crystal, space group, system, theory, result
Pt2Si, No. 139, -, r2SCAN+rVV10, density of states within about 0.2 eV of the Fermi level 0.239 states/eV per atom; mean Fermi velocity 11.01 10⁵ m/s
Ni2PtSc, No. 123, under an applied pressure of 10 GPa, PBEsol+SOC, "density of states within about 0.2 eV of the Fermi level 0.931 states/eV per atom; largest spin moment on one atom 0.165 μB; largest orbital moment on one atom, in size 0.014 μB"
Ta7Pt, I4/mmm, -0.5% uniaxial strain along [100], r2SCAN meta-GGA, "density of states within about 0.2 eV of the Fermi level 0.674 states/eV per atom; energy relative to the unstrained cell 0.308 meV/atom; uniaxial stress, positive in tension -1.086 GPa"
CuNiSb2, P-3m1, -, vdW-DF3-opt2, density of states within about 0.2 eV of the Fermi level 0.393 states/eV per atom; mean Fermi velocity 7.227 10⁵ m/s
Cu3V, No. 221, -, HISS, density of states within about 0.2 eV of the Fermi level 0.367 states/eV per atom; spin polarisation near the Fermi level 3.09 %; shear modulus (Hill average) 33.56 GPa; Young's modulus (Hill average) 90.72 GPa; elastic constant C11 124.3 GPa; elastic constant C12 90.62 GPa
SiZn2, No. 225, -, r2SCAN meta-GGA, density of states within about 0.2 eV of the Fermi level 0.192 states/eV per atom; mean Fermi velocity 10.16 10⁵ m/s
HfHg2Zr3, No. 99, using the HfZr3Pt2 cell parameters, DFT-LDA, density of states within about 0.2 eV of the Fermi level 1.041 states/eV per atom
SrRh2Ge2, I4/mmm, -, r2SCAN meta-GGA, "density of states within about 0.2 eV of the Fermi level 0.279 states/eV per atom; Drude plasma energy (mean over directions) 4.077 eV; Drude plasma energy (in the basal plane) 3.548 eV; Drude plasma energy (along c) 4.970 eV; resistivity times mean free path, ρλ (mean over directions) 20.95 10⁻¹⁶ Ω m²; resistivity times mean free path, ρλ (in the basal plane) 24.05 10⁻¹⁶ Ω m²"
CInTi2Zr, No. 123, -, HISS+SOC, density of states within about 0.2 eV of the Fermi level 0.580 states/eV per atom
Ag2AuSbTe4, No. 121, -, DFT-LDA, density of states within about 0.2 eV of the Fermi level 0.365 states/eV per atom
YSi, Cmcm, on the lattice of LuSi, HSE06 hybrid DFT, density of states within about 0.2 eV of the Fermi level 0.390 states/eV per atom; mean Fermi velocity 5.569 10⁵ m/s
CuGe2LaNi, No. 119, using the LaCuAuGe2 cell parameters, optB88-vdW, density of states within about 0.2 eV of the Fermi level 0.535 states/eV per atom
ScZrCu2Ga2, P-6m2, -, BEEF-vdW, density of states within about 0.2 eV of the Fermi level 0.717 states/eV per atom
Hf4PtRh, No. 123, -, DFT-LDA, density of states within about 0.2 eV of the Fermi level 0.702 states/eV per atom
Ga2Mg5Ti, No. 21, -, r2SCAN meta-GGA, density of states within about 0.2 eV of the Fermi level 0.446 states/eV per atom; spin polarisation near the Fermi level -9.98 %; largest spin moment on one atom 1.460 μB
AgO, No. 131, -, DFT-LDA, density of states within about 0.2 eV of the Fermi level 0.433 states/eV per atom; mean Fermi velocity 3.671 10⁵ m/s
BaCuGaGe2, No. 119, using the BaAgGaGe2 cell parameters, optPBE-vdW, density of states within about 0.2 eV of the Fermi level 0.349 states/eV per atom
GeTe, No. 36, using the SiTe cell parameters, DFT-LDA, density of states within about 0.2 eV of the Fermi level 0.227 states/eV per atom; mean Fermi velocity 3.219 10⁵ m/s
MgNi2Al, P4/mmm, -, r2SCAN meta-GGA, density of states within about 0.2 eV of the Fermi level 0.527 states/eV per atom; mean Fermi velocity 5.250 10⁵ m/s; shear modulus (Hill average) 60.99 GPa; Young's modulus (Hill average) 159.0 GPa; elastic constant C11 259.5 GPa; elastic constant C12 30.95 GPa
AgPPt5, No. 123, -, DFT (PBEsol), density of states within about 0.2 eV of the Fermi level 0.744 states/eV per atom
Hg2MgSSe2, No. 156, -, DFT (PBEsol), density of states within about 0.2 eV of the Fermi level 0.407 states/eV per atom
La2Sn2Te, No. 166, -, r2SCAN meta-GGA, "density of states within about 0.2 eV of the Fermi level 0.392 states/eV per atom; Drude plasma energy (mean over directions) 3.450 eV; Drude plasma energy (in the basal plane) 4.069 eV; Drude plasma energy (along c) 1.610 eV; resistivity times mean free path, ρλ (mean over directions) 26.27 10⁻¹⁶ Ω m²; resistivity times mean free path, ρλ (in the basal plane) 19.12 10⁻¹⁶ Ω m²"
Au2RhSc, No. 123, under uniaxial strain of +1.5% in the [110] direction, DFT-LDA, "density of states within about 0.2 eV of the Fermi level 0.135 states/eV per atom; energy relative to the unstrained cell 1.289 meV/atom; uniaxial stress, positive in tension 1.952 GPa"
Cu2MgSi2Sr, No. 164, -, r2SCAN+rVV10, density of states within about 0.2 eV of the Fermi level 0.384 states/eV per atom